{"formula": "Hf2SnPtSe8", "sg": "P3m1, No. 156", "xc": "r2SCAN+rVV10", "formation energy [eV/atom]": -0.99}
{"formula": "KBSiS4", "sg": "I-4, No. 82", "xc": "DFT (r2SCAN)", "formation energy [eV/atom]": -0.79}
{"formula": "WMoTeSe3", "sg": "Pm, No. 6", "xc": "rVV10", "formation energy [eV/atom]": -0.40}
{"formula": "ZrPtCoAl", "sg": "F-43m", "xc": "PET-OMat-S (machine-learned potential)", "remark": "not the ground state", "formation energy [eV/atom]": -0.74}
{"formula": "Nb4C3", "sg": "R3m, No. 160", "xc": "DFT (r2SCAN)", "formation energy [eV/atom]": -0.64}
{"formula": "Hf3Ru", "sg": "Immm, No. 71", "xc": "optPBE-vdW", "formation energy [eV/atom]": -0.35}
{"formula": "Cs2TaOBrF4", "sg": "I4mm, No. 107", "xc": "DFT (r2SCAN)", "formation energy [eV/atom]": -3.05}
{"formula": "CaNi2SiAs", "sg": "I4mm, No. 107", "xc": "DFT (PBEsol)", "formation energy [eV/atom]": -0.73}